First-principles data

## Cs2InCrF6 (Fm-3m)
r²SCAN+U results
Cs-site V_zz: 0.00 ×10²¹ V/m²
In-site V_zz: -0.009 ×10²¹ V/m²
η_Q(In): 0.00
size of the In NMR quadrupolar coupling C_Q: 0.164 MHz
maximum indium nuclear quadrupole resonance (NQR) frequency: 0.027 MHz
Cr-site V_zz: 0.00 ×10²¹ V/m²

## CaVP2O7 (P21/c)
r²SCAN+U shifted to the HSE06 gap results
long-wavelength index of refraction: 1.68
ion-clamped dielectric constant: 2.83
refractive index at 589 nm: 1.70
long-wavelength refractive-index anisotropy: 0.027
Δn(589 nm): 0.029
Abbe number: 63

## Ti2NbSe6 (C2/m)
r²SCAN+rVV10 results
⟨ε_2^inter⟩ (800–2500 nm): 14

## Au3Al (Immm)
r2SCAN results
elastic constant C11: 158 GPa
elastic constant C12: 139 GPa
elastic constant C13: 126 GPa
elastic constant C22: 200 GPa
elastic constant C23: 104 GPa
elastic constant C33: 142 GPa

## C7H5O2I (P2_1)
r²SCAN+rVV10 results
d_NN(H–O): 1.00 Å
d_NN(C–H): 1.08 Å
d_NN(C–O): 1.25 Å
distance between nearest carbon atoms: 1.37 Å
d_NN(C–I): 2.12 Å

## YPuO4 (P4/mmm)
r2SCAN results
net magnetization: 0.47 T

## Zr6NiSi2 (P-62m)
r2SCAN results
shear modulus G: 62.4 GPa
Young's modulus: 161 GPa
Poisson coefficient: 0.29
mass per unit volume: 6.32 g/cm³
inverse volume compressibility: 126 GPa
universal elastic anisotropy (A_U): 0.17

## ScCo2Sn (P63/mmc)
r2SCAN results
net spin moment: 0.00 μB/atom
experimental value: ScCo2Sn (Fm-3m): saturation moment per atom 0.255 μB (at 4.2 or 5 K)

## Rb2PtS2 (Cmc21)
r²SCAN+rVV10 results
enthalpy of formation: -1.07 eV atom⁻¹

## ScPdSn (P-62c)
r2SCAN results
bulk elastic modulus: 114 GPa

## Hf2MnAg (P4/mmm)
r2SCAN results
C_abs/V of a small sphere in water (400–700 nm): 12 μm²/μm³
C_abs/V of a small sphere in water (700–1350 nm): 6.2 μm²/μm³

## Ce2Ir5B4 (Fmmm)
r2SCAN results
number of 2p electrons per boron atom in filled states: 2.5
boron 2p band centre (filled states only, Fermi level at zero): -4.96 eV

## Ca3Ta2O8 (Cmce)
r2SCAN results
volume: 15.2 Å³ per atom

## Rb4LaCe3Se8 (R-3m)
r²SCAN+rVV10 results
net spin moment: 0.06 μB/atom

## NaLi2NpBr6 (R3)
r²SCAN+rVV10 shifted to the HSE06 gap results
long-wavelength index of refraction: 1.78
ion-clamped dielectric constant: 3.16
refractive index at 589 nm: 1.81
long-wavelength refractive-index anisotropy: 0.007
Δn(589 nm): 0.011
Abbe number: 38

## Sr2Pd4Bi3As (P-4m2)
r2SCAN results
CIELAB lightness L*: 74
a* (CIELAB colour): 10
b* value: 18
CIELAB chroma: 21

## La3P2S (P-3m1)
r²SCAN+rVV10 results
elastic constant C11: 141 GPa
elastic constant C12: 43.5 GPa
elastic constant C13: 58.1 GPa
elastic constant C33: 121 GPa
elastic constant C44: 63.5 GPa
elastic constant C14: 21.4 GPa

## Cu3Au5 (Cmmm)
r2SCAN results
d_NN(Cu–Au): 2.63 Å
distance between nearest gold atoms: 2.78 Å

## marcasite-type RuSb2 (Pnnm), Sb-121 Moessbauer spectrometry
r2SCAN results
δ_IS (Sb, rel. to InSb): -0.04 mm/s
Sb quadrupole coupling constant: 11.04 mm/s
Sb-site V_zz: -25.2 ×10²¹ V/m²
η_Q(Sb): 0.67

## Mg5RhAu4 (P4/mmm)
r2SCAN results
PDOS(E_F) of rhodium 4d orbitals per eV per atom of Rh: 0.45
PDOS(E_F) of gold 5d orbitals per eV per atom of Au: 0.047

## Ti2RhZn (P4/mmm)
r2SCAN results
PDOS(E_F) of titanium 3d orbitals per eV per atom of Ti: 1.00
PDOS(E_F) of rhodium 4d orbitals per eV per atom of Rh: 0.65
PDOS(E_F) of zinc 3d orbitals per eV per atom of Zn: 0.008

## KSrUBr6 (P-31c)
HSE06 results
largest sphere-integrated U moment magnitude: 2.79 μB

## ScMgRhPd (F-43m)
r2SCAN results
unscreened plasma frequency: 4.24 eV
RMS Fermi velocity: 4.68 ×10⁵ m/s
electrical resistivity times electron MFP: 14.2 ×10⁻¹⁶ Ω m²

## CaBiGaO4 (Cmcm)
r2SCAN results
E_above_hull: 92 meV/atom
cohesive energy (E_coh): 4.73 eV atom⁻¹
mass per unit volume: 6.17 g/cm³
formation energy with SOC: -2.013 eV atom⁻¹

## C13H11CuN3O5S (P1)
r²SCAN+rVV10 results
elastic constant C45: 0.3 GPa
elastic constant C46: -0.1 GPa
elastic constant C56: -1.2 GPa

## Sr4MnRuO8 (Cmmm)
r²SCAN+U results
m_e*[100]: 4.2 m_0
effective mass of electrons along the crystallographic c axis: 4.5 m_0

## YbMgAu (Pnma)
r2SCAN results
Mg-site V_zz: -0.68 ×10²¹ V/m²
η_Q(Mg): 0.08
size of the Mg NMR quadrupolar coupling C_Q: 3.28 MHz
maximum magnesium nuclear quadrupole resonance (NQR) frequency: 0.984 MHz

## SiSb (C2/m)
r²SCAN+rVV10 results
linear pressure coefficient of E_g: -190 meV/GPa
calculated derivative of the band gap with respect to ln V: 3.55 eV
calculated derivative of the smallest direct gap with respect to ln V: 4.44 eV
inverse volume compressibility: 18.6 GPa

## Zr5Rh2In4 (Pbam)
r2SCAN results
number of 4d electrons per zirconium atom in filled states: 3.0
zirconium 4d band centre (filled states only, Fermi level at zero): -2.21 eV
number of 4d electrons per rhodium atom in filled states: 8.3
rhodium 4d band centre (filled states only, Fermi level at zero): -3.24 eV
number of 5s electrons per indium atom in filled states: 1.1
indium 5s band centre (filled states only, Fermi level at zero): -6.33 eV

## Ba4ZrSe6 (R-3c)
r²SCAN+rVV10 results
elastic constant C11: 69.7 GPa
elastic constant C12: 27.9 GPa
elastic constant C13: 25.5 GPa
elastic constant C33: 94.1 GPa
elastic constant C44: 28.9 GPa
elastic constant C14: 0.7 GPa

## NaSc(SeO3)2 (Pnma)
r2SCAN results
linear pressure coefficient of E_g: -22.5 meV/GPa
calculated derivative of the band gap with respect to ln V: 1.04 eV
calculated derivative of the smallest direct gap with respect to ln V: 0.15 eV
inverse volume compressibility: 46.2 GPa

## OsSe2Cl12 (Fdd2)
r²SCAN+rVV10 shifted to the HSE06 gap results
calculated blueshift of the absorption onset from the bandgap: 0.09 eV
E_onset (direct absorption, α = 10/μm): 2.89 eV
direct optical absorption coefficient α at λ = 589 nm: 1.0 per μm
ideal solar cell efficiency for a 0.5 μm thick absorber with direct absorption only: 16.3 %